With DFT (r2SCAN), we obtain for a silver dopant on a hafnium site in monoclinic HfO₂ [P2₁/c, No. 14] (charge +1) a Bader charge of O (mean over 2 atoms 2.0 Å from the defect's centre) of -1.00 e, a Bader charge of O (mean over 2 atoms 2.1 Å from the defect's centre, the lower in value of 2 sorts there) of -1.15 e, a Bader charge of O (one atom 2.1 Å from the defect's centre, the higher in value of 2 sorts there) of -1.04 e, a Bader charge of O (one atom 2.2 Å from the defect's centre) of -1.15 e, a Bader charge of O (one atom 2.8 Å from the defect's centre) of -1.29 e and a Bader charge of Hf (one atom 3.2 Å from the defect's centre) of 2.65 e. Calculations on a Ga atom (bonded to 4 O; 3.66 Å from the defect) at an O vacancy (charge +2; the missing O was bonded to 3 Ga; nearest metals Ga at 1.6 Å, Ga at 2.4 Å, Ga at 3.1 Å, In at 3.3 Å and Ga at 3.6 Å) in amorphous indium gallium oxide with an atomic In:Ga ratio of 1:5 with DFT (r2SCAN) (remark: such values missed their lab check; a learned potential made the glass; includes a lasting rearrangement of the glass; the sign means little, as η is near 1) yield a quadrupole coupling C_Q of ⁷¹Ga of -13.9 MHz and a field-gradient asymmetry η of 0.95. Calculations on a parallel bilayer of GaSe in AbbA BccB stacking (under a vertical pressure of 4 GPa, sites lettered from the bottom, anions in capitals) with rev-vdW-DF2 with spin-orbit coupling (remark: not checked against measurements) yield a calculated band gap of 1.1 eV. Calculations on the band of the O-H stretch of weakly hydrogen-bonded OH bonded to Ga and In (one mode per cell) at the reacting site before the step O-H* + O-SiH3* → (O)2SiH2* + H2 (earlier: SiH3(NiPr2) binds at O-H and loses NiPr2 as HNiPr2) on OH-terminated amorphous InGaZnO₄ (6.9 OH nm⁻²) (1.2 nm² cell) with rev-vdW-DF2 (remark: not checked against measurements; one small patch, and a learned potential made the glass) yield an infrared intensity (per cell, field normal to the surface) of 50 km/mol. With DFT (r2SCAN), we obtain for V_Ga + H near the Al₂O₃/In₀.₅Ga₀.₅As(001) interface with As termination (5.4 Å into the In0.5Ga0.5As from interface 1, the upper As-terminated (001) face of In0.5Ga0.5As against Al2O3) (remark: one site in one model; the defect moves or rebonds away from this site; not checked against measurements) a passivation reaction energy (negative if exothermic) exchanging atoms with H2 molecules (Fermi level at mid-gap of In0.5Ga0.5As) of 0.05 eV. Calculations on an ordered monolayer of the carboxylic acid C12H24O3 (R-COOH → RCOO* + ½ H2, R = 11-hydroxyundecyl) on unmodified aluminum (111) (3.63 molecules per nm², 1 per cell) with optB88-vdW on rev-vdW-DF2 geometries (remark: not checked against measurements; noisy by about 0.05 eV) yield a work function of the uncoated surface of 4.23 eV. Calculations on the etch step (*O)SiCl3 + HF(g) → *OH + SiCl3F(g) (HF breaking the last Si-O back bond; once the site has reacted with 2 HCl) on (101)-oriented SiO₂ in the alpha-cristobalite phase with 4.9 surface Cl atoms per nm² (1.63 nm² cell) with transition-state theory on HSE06-D3(BJ)//r2SCAN+rVV10 (remark: r2SCAN+rVV10 missed its lab check on barriers) yield a log10 of the rate of crossing the barrier in s⁻¹ (from the gas at 1 Torr, per free site, 25 °C) of -8.2, a log10 of the rate of crossing the barrier in s⁻¹ (from the gas at 1 Torr, per free site, 250 °C) of -3.8, a log10 of the rate of crossing the barrier in s⁻¹ (from the gas at 1 Torr, per free site, 600 °C) of -1.3, a log10 of the rate constant of crossing the barrier in s⁻¹ (from the adsorbed state, 25 °C) of -0.9 and a log10 of the rate constant of crossing the barrier in s⁻¹ (from the adsorbed state, 250 °C) of 4.8. With rev-vdW-DF2, we obtain for the dissociation of BHOC(CF₃)(CHC(CF₃)(O))* into hfac* and BH* on the Rh(100) surface (hfac: hexafluoroacetylacetonate) (remark: this method missed its lab check; further bonds break past the saddle) an activation barrier from the adsorbed reactant of 0.70 eV. With optB86b-vdW on r2SCAN geometries, we obtain for Sn solute in Mo₂C [Pbcn, No. 60] (rich limits set by the pure elements or spontaneous vacancies, ignoring other compounds) (remark: not checked against measurements) an equilibrium activation energy of diffusion as an interstitial, from its most stable site (Mo-rich) of 4.95 eV and an equilibrium activation energy of diffusion as an interstitial, from its most stable site (C-rich) of 5.23 eV. Calculations on the conversion of aqueous [La(H₂PO₄)(H₂O)₈]²⁺ to [La(H₂PO₄)₂(H₂O)₇]⁺ by uptake of H₂PO₄⁻ and loss of H₂O (ligand, in any protonation state: phosphate) with ωB97M-V/C-PCM//B3LYP-D4 with no outer waters (remark: the same calculation in ωB97M-V/SMD missed its lab check) yield a log10 of the binding constant at 25 °C of 9.5. Calculations on a complex of a nitrogen dopant on an oxygen site and a nitrogen dopant on an oxygen site in theta-Al₂O₃ (in its lowest form at each charge) with hybrid DFT (HSE06) (remark: not checked against measurements) yield a change in formation energy at a hydrostatic volume change of -1.5% (charge 0) of 72 meV, a change in formation energy at a hydrostatic volume change of +1.5% (charge 0) of -67 meV, a change in formation energy at -2% biaxial strain in the (001) plane (charge 0) of 513 meV, a change in formation energy at +2% biaxial strain in the (001) plane (charge 0) of -441 meV, a change in formation energy at -1% strain under uniaxial stress along [100] (charge 0) of 124 meV and a change in formation energy at +1% strain under uniaxial stress along [100] (charge 0) of -113 meV. Calculations on the reaction Si-O + HCl → Si-Cl + H-O of one molecule with one Si-O bond in amorphous-phase Si₄O₅N₂ (at one 1.64 Å bond picked for a low transition state and for a low product, with the attacked Si bonded to 3 O and 1 N, and the leaving O to 2 Si at an angle of 94° to the bond) with PBE0-D3(BJ) on r2SCAN+rVV10 geometries (remark: not checked against measurements; a learned potential made the glass) yield an energy of the molecule beside the bond before it reacts (relative to the free gas and the empty glass) of -0.47 eV. Calculations on HfO₂ in the polar orthorhombic Pca2_1 structure with S substituted on 3.12% of the anion sites (stress-free, Hf32O62S2 cell, single domain, axis 1 the long one and 3 along the polarization as counted from fluorite) with DFT (r2SCAN) (remark: not checked against measurements) yield a piezoelectric constant e33 of -1.41 C/m², a piezoelectric constant e31 of -1.64 C/m², a piezoelectric constant e32 of -1.52 C/m², a piezoelectric constant e15 of -0.25 C/m² and a piezoelectric constant e24 of 0.67 C/m². Calculations on an O atom (bonded to 2 Ga and 1 Zn; 2.87 Å from the defect) at an O vacancy (charge +2; the missing O was bonded to 1 Ga and 2 Zn; nearest metals Zn at 2.2 Å, Zn at 2.3 Å, Ga at 2.7 Å, Ga at 3.1 Å and Zn at 3.3 Å) in amorphous gallium zinc oxide with an atomic Ga:Zn ratio of 1:5 with HSE06 on r2SCAN geometries (remark: such values missed their lab check; a learned potential made the glass; includes a lasting rearrangement of the glass) yield a quadrupole coupling C_Q of ¹⁷O of 5.02 MHz. Calculations on initially bare Ag(111), after adsorbing 10.4 S per nm² (0.86 nm² cell) with r2SCAN+rVV10 (remark: a rebuilt layer, which a real surface needn't reach) yield a mean Bader charge before the modification (lifted surface Ag bonded to 2 S of the added atoms) of -0.01 e, a mean Bader charge after the modification (lifted surface Ag bonded to 2 S of the added atoms) of 0.33 e, a mean length of the intact back bonds to Ag before the modification (lifted surface Ag bonded to 2 S of the added atoms) of 2.882 Å and a mean length of the intact back bonds to Ag after the modification (lifted surface Ag bonded to 2 S of the added atoms) of 3.052 Å. With r2SCAN+rVV10, we obtain for a single V adatom on Ru(0001) (remark: the program warned about an electronic state) a distance to the nearest Ru atom (at the easiest hop's saddle) of 2.21 Å, a height above the clean surface's outermost atom (at the easiest hop's saddle) of 1.69 Å, a Bader charge (at the easiest hop's saddle) of 0.83 e and a magnitude of its Hirshfeld spin moment (at the easiest hop's saddle) of 1.02 μB. With LAK on r2SCAN geometries, we obtain for an O atom (bonded to 2 In and 1 Ga; 3.50 Å from the defect) at an O vacancy holding one H (charge -1; as H on metal; the missing O was bonded to 1 In and 2 Ga; nearest metals Ga at 1.7 Å, In at 1.8 Å, Ga at 2.1 Å, Ga at 3.0 Å and Ga at 3.5 Å) in amorphous oxide with a metal composition of In:Ga:Zn = 2:3:1 (remark: such values missed their lab check; a learned potential made the glass; the structure isn't a minimum in HSE06; metals trap two of the electrons, and in HSE06 such forms are almost never as stable as charge +1; includes a lasting rearrangement of the glass) a quadrupole coupling C_Q of ¹⁷O of 3.73 MHz. Calculations on an extra W atom in amorphous HfAl2O5 (charge +4, mean over cells) with DFT (r2SCAN) (remark: not checked against measurements; a learned potential made the glass; a saddle is unconfirmed; a lower path may be missing) yield a barrier to migrate 10 Å from its lowest site of 6.68 eV. Calculations on Pmc2₁ MgZnO₂ with an Nb-for-Mg substitution level of 3.12% (6.6×10²⁰ cm⁻³) (ordered alloy, periodic array of neutral dopants, at the undoped r2SCAN lattice, no spin-orbit coupling) with TASK on r2SCAN geometries (remark: not checked against measurements) yield a Fermi level above the conduction band edge (undoped host with as many electrons in rigid bands) of 0.687 eV and a density of states at the Fermi level (undoped host with as many electrons in rigid bands) of 1.6e+21 per eV per cm³. With HSE06 on r2SCAN geometries, we obtain for an O atom (bonded to 2 In and 2 Ga at 1.88 to 2.31 Å) in amorphous indium gallium oxide with an atomic In:Ga ratio of 2:1 (defect-free, quenched sample 8) (remark: such values missed their lab check; a learned potential made the glass) a quadrupole coupling C_Q of ¹⁷O of 3.03 MHz. With PBE0-D3(BJ)/SMD//B3LYP-D4, we obtain for the aqueous cleavage of the Si-O bond of Si(OH)3-OH by acid hydrolysis with H3O⁺ (4 further explicit waters, etchant at 1 mol/L, associative path) (remark: this method missed its lab check; in ωB97M-V/SMD it lies below a neighboring minimum, so is no barrier from that side; probably too high, as the hydronium must stay beside the bond) a Gibbs energy of the first transition state relative to the separated reactants (Si-O forms and H transfer, 25 °C) of 61.7 kJ/mol. Calculations on a Ga atom (bonded to 1 H at 1.54 Å and 3 N at 1.97 to 2.01 Å; bonded to the added H; 0.7 Å into the GaN from the interface) at an N vacancy with added 2 H (charge 0; spin moment 1 μB; 0.3 Å into the amorphous SiO2 from the interface) in a stack of GaN(11̄00)–SiO₂ interface structure with HSE06 ΔSCF (remark: atoms' shifts narrowly missed their lab check; one small model of the interface; the mean of any spin-split line; atoms move off their sites; a lower structure may be missing) yield a core-level Ga 2p binding-energy shift (relative to the mean line inside the GaN without the defect) of -0.20 eV. With rev-vdW-DF2, we obtain for the reaction NbF5* → NbF4* + F* on Si-terminated NbSi2(10-12) precovered with 13.7 Si per nm² (1.53 nm² cell) (remark: the layer has a lower arrangement that the search missed) a Nb-F distance in the transition state (breaking bond) of 2.85 Å, a magnitude of the transition state's imaginary frequency (rigid slab) of 30 cm-1, a net Bader charge on the adsorbate in the transition state of -0.76 e and a zero-point correction to the forward barrier of -0.01 eV. Calculations on the etch step (*C)2(*CH)CH + CF3(g) → (*C)2(*CH)C• + CHF3(g) (CF3• taking H) on diamond(100)-(2×1) with 1 H per dimer carbon (2 per dimer) (1.01 nm² cell) with HSE06-D3(BJ)//r2SCAN+rVV10 with a CCSD(T) cluster correction (remark: this method missed its lab check on barriers; semilocal DFT tends to lower or remove radicals' barriers) yield an activation barrier (from the adsorbed state) of 0.45 eV, a transition-state energy (relative to the separated reactants) of 0.33 eV, a reverse barrier (from the adsorbed products) of 0.65 eV and an overall barrier (largest rise from any state to a later one, desorption included) of 0.45 eV. Calculations on an O atom (bonded to 2 In and 1 Zn; 3.64 Å from the defect) at an O vacancy holding one H (charge +1; as H on metal; the missing O was bonded to 2 In and 1 Ga; nearest metals In at 2.0 Å, Ga at 2.0 Å, In at 2.1 Å, Ga at 3.2 Å and Zn at 3.6 Å) in amorphous In-Ga-Zn oxide (In:Ga:Zn = 2:1:2) with LAK on r2SCAN geometries (remark: such values missed their lab check; a learned potential made the glass; includes a lasting rearrangement of the glass) yield a quadrupole coupling C_Q of ¹⁷O of 2.20 MHz. With r2SCAN+rVV10 on r2SCAN geometries, we obtain for one impact of a neutral 50 eV Ar atom on p(2×2)-reconstructed clean Si(100) with buckled dimers (incident along the normal, on a line that passes 1.31 Å from Si 0.7 Å below the top and 0.90 Å from Si 1.4 Å below the top, slab at 0 K, at the moment of the greatest force on the projectile) (remark: not checked against measurements; one trajectory, not a mean) a potential energy (relative to the slab at rest and the projectile far away) of 19.58 eV. Calculations on the aluminum–vacancy pair in diamond-cubic Ge [Fd3̄m, No. 227] (in its lowest form at each charge) with hybrid DFT (HSE06) yield a relaxation volume (charge -3, Fermi level at the valence band top) of -25.2 Å³, a relaxation volume (charge -3, Fermi level at the conduction band bottom) of -49.6 Å³, a slope of the formation energy with tensile biaxial strain in the (001) plane (charge -3, Fermi level at the valence band top) of 148 meV/%, a slope of the formation energy with tensile strain under uniaxial stress along [110] (charge -3, Fermi level at the valence band top, minimum over orientations) of -3 meV/% and a slope of the formation energy with tensile strain under uniaxial stress along [110] (charge -3, Fermi level at the valence band top, maximum over orientations) of 148 meV/%. With LAK ΔSCF on r2SCAN geometries, we obtain for a Zn atom (neighbours O at 1.93, 1.99, 2.15 and 2.38 Å; H at 1.68 Å; nearest metal Zn at 2.62 Å; 1.68 Å from the defect) at an O vacancy holding two H (charge 0; as two H on metals; the missing O was bonded to 2 In and 2 Zn; nearest metals In at 2.1 Å, Zn at 2.2 Å, Zn at 2.4 Å, In at 2.8 Å and Zn at 3.0 Å) in amorphous indium zinc oxide with an atomic In:Zn ratio of 1:2 (remark: not checked against measurements; a learned potential made the glass; includes a lasting rearrangement of the glass) a core-level Zn 2p binding-energy shift (relative to its element's mean in the defect-free film) of 0.20 eV. With RPBE at r2SCAN's lattice, we obtain for a complex of a beryllium dopant on a gallium site and an arsenic dopant on a nitrogen site in wurtzite GaN [P6₃mc, No. 186] (charge +1, Cs symmetry) (remark: the structure may be metastable in r2SCAN; the structure changed as it relaxed) a mean distance from Be to 3 N neighbours (for the defect's Be) of 1.693 Å. With r2SCAN ΔSCF on HSE06 geometries, we obtain for a Si atom (bonded to 2 O at 1.56 to 1.65 Å, 1 H at 1.81 Å and 1 C at 1.82 Å; 2.2 Å from the defect's centre; 0.8 Å into the amorphous SiO2 from the interface) at an O vacancy (charge +2; 0.6 Å into the amorphous SiO2 from the interface) in a stack of 4H-SiC(112̄0) with an overlayer of SiO₂ (remark: atoms' shifts narrowly missed their lab check; one small model of the interface; a final state kept from drawing electrons into an empty level; the frozen core made Si's shifts 12% too large in test molecules; includes this model's interface dipole) a core-level Si 2p binding-energy shift (relative to the mean line inside the 4H-SiC without the defect) of 3.12 eV. Calculations on SiH4 adsorbed on Si-terminated MnP-type RhSi(011) (axes b < a < c) precovered with 4.4 PF3 per nm² (1.58 nm² cell) with optB88-vdW//rev-vdW-DF2 (remark: the same calculation in rev-vdW-DF2 missed its lab check on clean surfaces; an adsorbed state may be short-lived; it may split as it lands; it binds differently on the clean surface) yield a change in adsorption energy from the clean surface (positive if weaker) of 0.02 eV. Calculations on a Zn atom (neighbours O at 1.98, 2.01, 2.08 and 2.12 Å; H at 1.68 Å; nearest metal Zn at 2.74 Å; 1.68 Å from the defect) at an O vacancy holding one H (charge -1; as H on metal; the missing O was bonded to 1 In, 1 Ga and 1 Zn; nearest metals Ga at 1.5 Å, In at 1.9 Å, Zn at 2.4 Å, Ga at 3.4 Å and Ga at 3.6 Å) in amorphous oxide with a metal composition of In:Ga:Zn = 2:1:1 with DFT (r2SCAN) (remark: such values missed their lab check; a learned potential made the glass; it may ionize in a larger cell; metals trap two of the electrons, and in HSE06 such forms are almost never as stable as charge +1) yield a quadrupole coupling C_Q of ⁶⁷Zn of 11.6 MHz and a field-gradient asymmetry η of 0.66.